First-principles data

SevenNet-0 (machine-learned potential) run on BaVF6 in R-3m finished: average volume per atom = 15 Å³ per atom
r2SCAN meta-GGA run on Sc2O2Te in P-3m1 finished: average volume per atom = 16 Å³ per atom
MACE-MPA-0 (machine-learned potential) run on In2AlGa3N6 in P1 finished: B_0 = 148 GPa
r2SCAN-L run on Sc3Sb2Se in Immm finished: average volume per atom = 24 Å³ per atom
r2SCAN meta-GGA run on V2Cu2C in R-3m finished: mass per unit volume = 6.956 g/cm3, average nearest-neighbor distance ⟨d_NN⟩ = 2.195 Å, length of lattice vector a = 2.834 Å, length of lattice vector c = 24.80 Å, average nearest-neighbor distance at the 12-coordinate Cu site = 2.701 Å
AM05 run on Ta8AlGaGe2 in P422, (001) plane strained biaxially by -1.2% finished: mean density of states in a window of roughly ±0.4 eV centred on E_F = 0.583 states/eV per atom
GGA-PBEsol run on CsK2Au3Br6 in C2/m finished: average electron effective mass = 0.57 m0
HSE06 hybrid DFT run on CdHgSeTe in Pm, uniaxial [001] strain of +0.8% finished: computed minimum direct band gap = 0.496 eV, energy relative to the unstrained structure = 0.291 meV per atom, stress along the uniaxial loading direction (positive for tension) = 0.367 GPa
GGA-PBEsol run on NbWSi in Pnma finished: B_0 = 240 GPa
r2SCAN+SOC run on W5Mo4 in I4/mmm, at 10 GPa finished: mean density of states in a window of roughly ±0.2 eV centred on E_F = 0.433 states/eV per atom
HSE06 hybrid DFT run on InGa3PSb3 in P3m1, -3% uniaxial strain along [1-100], other dimensions held finished: energy relative to the unstrained structure = 7.859 meV per atom, stress along the uniaxial loading direction (positive for tension) = -3.086 GPa
WC run on LiRh2NiC in P4/mmm finished: mean density of states in a window of roughly ±0.2 eV centred on E_F = 0.841 states/eV per atom